Mg<sub>3</sub>(BO<sub>3</sub>)I<sub>3</sub> (space group P2<sub>1</sub>) / DFT (PBE) / net magnetic moment μ: 0.00 μ_B/atom
CoPdSb<sub>4</sub> (space group P2/m) / DFT (r2SCAN) / net magnetic moment μ: 0.00 μ_B/atom
Na<sub>2</sub>Mn<sub>3</sub>S<sub>4</sub> (space group I-42m) / DFT (r2SCAN) (remark: the magnetic order is undecided) / net magnetic moment μ: 0.56 μ_B/atom
BaBeGe<sub>2</sub>Te<sub>6</sub> (space group P1) / HSEsol / net magnetic moment μ: 0.00 μ_B/atom
RbBaUTe3 (space group C2/m) / DFT (PBE) / net magnetic moment μ: 0.00 μ_B/atom
MgAlCrO<sub>4</sub> (space group Imma) / r2SCAN+U / net magnetic moment μ: 0.00 μ_B/atom
KBa2CrTe5 (space group Amm2) / r2SCAN+rVV10 (remark: the magnetic order is undecided) / net magnetic moment μ: 0.00 μ_B/atom
dolomite-type barium titanium borate / DFT (r2SCAN) / net magnetic moment μ: 0.00 μ_B/atom